Calculated properties

Calculations on Sn₃In₃Pd₄ (P2/c, monoclinic) with r2SCAN meta-GGA yield a DOS near EF (about ±0.4 eV) of 0.350 states/eV per atom. Calculations on Pd₅Ni₅Ta₂ (Pmmm, orthorhombic) with DFT (PBEsol) yield a DOS near EF (about ±0.4 eV) of 0.774 states/eV per atom. With DFT (PBEsol), we obtain for Al₈Cu₃PtRu₄ (Amm2, orthorhombic) a DOS near EF (about ±0.4 eV) of 0.323 states/eV per atom. Calculations on RuIr₃O₈ (Immm, orthorhombic) with DFT-LDA yield a DOS near EF (about ±0.4 eV) of 0.468 states/eV per atom. Calculations on RhPtCa₂Si₂ (P2₁/m, monoclinic) with HSE06 hybrid DFT yield a DOS near EF (about ±0.4 eV) of 0.344 states/eV per atom. With OFR2, we obtain for Mg₇Pt₃ (Im3̄m, cubic) (remark: doubtful) a DOS near EF (about ±0.4 eV) of 0.359 states/eV per atom. Calculations on Ru₂V₂Ti₂ScZr (P4̄m2, tetragonal) with r2SCAN meta-GGA yield a DOS near EF (about ±0.4 eV) of 0.537 states/eV per atom and a maximum spin magnetic moment on a single atom of 2.429 Bohr magnetons. Calculations on IrCaSr₂S₆ (P2₁/c, monoclinic) with DFT (PBEsol) yield a DOS near EF (about ±0.4 eV) of 0.623 states/eV per atom, a modulus of rigidity (Hill average) of 24.12 GPa, an isotropic Young's modulus in the Voigt–Reuss–Hill (VRH) scheme of 63.28 GPa, a polycrystalline Poisson's ratio ν (Hill average) of 0.312, a vL (polycrystal) of 4.392 km s⁻¹ and an aggregate shear-wave velocity VS of 2.297 km s⁻¹. With WC, we obtain for Ti₉O₁₇ (P1̄, triclinic) (+2% (010) biaxial strain, out-of-plane dimension fixed) a DOS near EF (about ±0.4 eV) of 0.548 states/eV per atom. With HSE06 hybrid DFT, we obtain for Ti₂W₂STe₇ (P3m1, trigonal) a DOS near EF (about ±0.4 eV) of 0.145 states/eV per atom. Calculations on Mg₆Ba₂Si₂Ge (Amm2, orthorhombic) with HSE06 hybrid DFT yield a DOS near EF (about ±0.4 eV) of 0.305 states/eV per atom. With DFT (PBEsol), we obtain for Al₈Ga₄PtCoY₂ (I4/mmm, tetragonal) (remark: doubtful) a DOS near EF (about ±0.4 eV) of 0.287 states/eV per atom. With HSE06 hybrid DFT, we obtain for GaAs (Cmcm) a DOS near EF (about ±0.4 eV) of 0.274 states/eV per atom. With r2SCAN meta-GGA, we obtain for Co21Ga2B6 (Fm-3m) (at 2 GPa) a DOS near EF (about ±0.4 eV) of 0.929 states/eV per atom, a spin polarization near the Fermi level of -60.00 % and a maximum spin magnetic moment on a single atom of 2.033 Bohr magnetons. With r2SCAN meta-GGA, we obtain for CuLa₂P₂O (C2/m, monoclinic) ((001) plane strained biaxially by -1%) a DOS near EF (about ±0.4 eV) of 0.106 states/eV per atom, an energy relative to the unstrained structure of 2.892 meV per atom and an avg. in-plane stress (+ = tension) of -2.191 GPa. With DFT-LDA, we obtain for Ga₂CuTe₄ (Fmm2, orthorhombic) a DOS near EF (about ±0.4 eV) of 0.442 states/eV per atom. With HSE06 hybrid DFT, we obtain for TaSi5CGe5 (P3m1) a DOS near EF (about ±0.4 eV) of 0.293 states/eV per atom. With MS-B86bl, we obtain for Rh₈HfCd₃ (P3m1, trigonal) a DOS near EF (about ±0.4 eV) of 0.730 states/eV per atom. With DFT (PBEsol), we obtain for TaW₃S₆Se₂ (P3m1, trigonal) a DOS near EF (about ±0.4 eV) of 0.191 states/eV per atom. With HSE06 hybrid DFT, we obtain for NbWMn2 (Pm-3m) a DOS near EF (about ±0.4 eV) of 0.416 states/eV per atom. Calculations on Sn₆Cu₅Au (C2/m, monoclinic) with r2SCAN meta-GGA yield a DOS near EF (about ±0.4 eV) of 0.333 states/eV per atom. With OFR2, we obtain for PdTiGe (Pnma, orthorhombic) a DOS near EF (about ±0.4 eV) of 0.440 states/eV per atom. With BEEF-vdW, we obtain for Ni₄Pt₄Fe₅ (I4/m, tetragonal) (at 8 GPa) a DOS near EF (about ±0.4 eV) of 1.012 states/eV per atom, a spin polarization near the Fermi level of -45.07 % and a maximum spin magnetic moment on a single atom of 2.746 Bohr magnetons. Calculations on MnWB (P4/mbm) with HSE06 hybrid DFT yield a DOS near EF (about ±0.4 eV) of 0.248 states/eV per atom and a spin polarization near the Fermi level of -15.81 %.